DFT results

Calculations on Ag₂KRbCl₆ [No. 2] with HSE06 (remark: doubtful: it includes the strain energy of another functional's geometry) yield an enthalpy of mixing ΔH_mix from the C2/c end members KAgCl₃ and RbAgCl₃ of -1.401 meV/atom.